First-principles data

layered hexagonal (held flat) GaN with In on 8.33% of the cation sites, clamped to the wurtzite phase's (0001) plane at -2% biaxial strain, one quasi-random Ga44In4N48 cell; r²SCAN+rVV10 (remark: not checked against measurements); energy relative to the wurtzite film 666.3 meV per formula unit
layered hexagonal phase of AlN containing magnesium at 16.7% and titanium at 16.7% of the cation sites, constrained to stay flat, lattice-matched in plane to wurtzite (0001), biaxially strained by +2%, one SQS supercell (Al32Mg8Ti8N48); r²SCAN (remark: not checked against measurements); energy relative to the wurtzite film 133.8 meV per formula unit
layered hexagonal phase of GaN containing zinc at 16.7% and zirconium at 16.7% of the cation sites, constrained to stay flat, lattice-matched in plane to wurtzite (0001), biaxially strained by 0%, one SQS supercell (Ga32Zn8Zr8N48); r²SCAN (remark: not checked against measurements); energy relative to the wurtzite film 360.1 meV per formula unit
layered hexagonal (held flat) AlN with Mg on 8.33% of the cation sites and Hf on 8.33% of the cation sites, clamped to the wurtzite phase's (0001) plane at +2% biaxial strain, one quasi-random Al40Mg4Hf4N48 cell; GGA-PBEsol (remark: not checked against measurements); energy relative to the wurtzite film 161.8 meV per formula unit
layered hexagonal phase of AlN containing calcium at 8.33% and hafnium at 8.33% of the cation sites, constrained to stay flat, lattice-matched in plane to wurtzite (0001), biaxially strained by -1%, one SQS supercell (Al40Ca4Hf4N48); LDA (remark: not checked against measurements); energy relative to the wurtzite film 400.0 meV per formula unit
layered hexagonal phase of GaN containing calcium at 16.7% and zirconium at 16.7% of the cation sites, constrained to stay flat, lattice-matched in plane to wurtzite (0001), biaxially strained by +2%, one SQS supercell (Ga32Ca8Zr8N48); LDA (remark: not checked against measurements); energy relative to the wurtzite film 228.0 meV per formula unit
ZnO:Cd (8.33 cat%), layered hexagonal structure with the layers fixed flat, lattice-matched in plane to wurtzite (0001), biaxially strained by -2%, one SQS supercell (Zn44Cd4O48); HSE06 on r²SCAN+rVV10 geometries (remark: not checked against measurements); energy relative to the wurtzite film 357.2 meV per formula unit
layered hexagonal phase of AlN containing zinc at 8.33% and zirconium at 8.33% of the cation sites, constrained to stay flat, lattice-matched in plane to wurtzite (0001), biaxially strained by +1%, one SQS supercell (Al40Zn4Zr4N48); HSE06 on r²SCAN+rVV10 geometries (remark: not checked against measurements); energy relative to the wurtzite film 287.9 meV per formula unit
layered hexagonal phase of AlN containing calcium at 8.33% and zirconium at 8.33% of the cation sites, constrained to stay flat, lattice-matched in plane to wurtzite (0001), biaxially strained by +2%, one SQS supercell (Al40Ca4Zr4N48); LDA (remark: not checked against measurements); energy relative to the wurtzite film 196.0 meV per formula unit
layered hexagonal phase of AlN containing zinc at 16.7% and hafnium at 16.7% of the cation sites, constrained to stay flat, lattice-matched in plane to wurtzite (0001), biaxially strained by -1%, one SQS supercell (Al32Zn8Hf8N48); HSE06 on r²SCAN+rVV10 geometries (remark: not checked against measurements); energy relative to the wurtzite film 387.2 meV per formula unit
layered hexagonal (held flat) GaN with Mg on 8.33% of the cation sites and Zr on 8.33% of the cation sites, clamped to the wurtzite phase's (0001) plane at 0% biaxial strain, one quasi-random Ga40Mg4Zr4N48 cell; LDA (remark: not checked against measurements); energy relative to the wurtzite film 431.2 meV per formula unit
zirconium-doped, cation-deficient AlN, hexagonal BN-like polymorph with planarity enforced, 6.25% dopant and 2.08% compensating vacancies on cation sites, lattice-matched in plane to wurtzite (0001), biaxially strained by +1%, one SQS supercell (Al44Zr3N48); LDA (remark: not checked against measurements); energy relative to the wurtzite film 228.3 meV per formula unit
layered hexagonal phase of GaN containing zinc at 16.7% and titanium at 16.7% of the cation sites, constrained to stay flat, lattice-matched in plane to wurtzite (0001), biaxially strained by 0%, one SQS supercell (Ga32Zn8Ti8N48); r²SCAN+rVV10 (remark: not checked against measurements); energy relative to the wurtzite film 409.0 meV per formula unit
layered hexagonal (held flat) GaN with Lu on 33.3% of the cation sites, clamped to the wurtzite phase's (0001) plane at -3% biaxial strain, one quasi-random Ga32Lu16N48 cell; r²SCAN+rVV10 (remark: not checked against measurements); energy relative to the wurtzite film 467.4 meV per formula unit
layered hexagonal (held flat) AlN with Hf on 6.25% of the cation sites and compensating vacancies on 2.08% of the cation sites, clamped to the wurtzite phase's (0001) plane at -3% biaxial strain, one quasi-random Al44Hf3N48 cell; r²SCAN (remark: not checked against measurements); energy relative to the wurtzite film 580.0 meV per formula unit
ZnO:Ca (8.33 cat%), layered hexagonal structure with the layers fixed flat, lattice-matched in plane to wurtzite (0001), biaxially strained by 0%, one SQS supercell (Zn44Ca4O48); GGA-PBEsol (remark: not checked against measurements); energy relative to the wurtzite film 217.1 meV per formula unit
AlN:Y (8.33 cat%), layered hexagonal structure with the layers fixed flat, lattice-matched in plane to wurtzite (0001), biaxially strained by -2%, one SQS supercell (Al44Y4N48); r²SCAN (remark: not checked against measurements); energy relative to the wurtzite film 567.0 meV per formula unit
layered hexagonal (held flat) AlN with Mg on 16.7% of the cation sites and Hf on 16.7% of the cation sites, clamped to the wurtzite phase's (0001) plane at -2% biaxial strain, one quasi-random Al32Mg8Hf8N48 cell; HSE06 on r²SCAN+rVV10 geometries (remark: not checked against measurements); energy relative to the wurtzite film 401.0 meV per formula unit